DFT results

monoclinic HgPbCd2STe3 in Pm, No. 6 was studied in DFT (PBEsol) (remark: doubtful: the cell and its end members may not have kept one structure), where its ΔH_mix relative to Cd3HgSTe3 (Pm) and Pb3HgSTe3 (Pm) equals 23.69 meV/atom.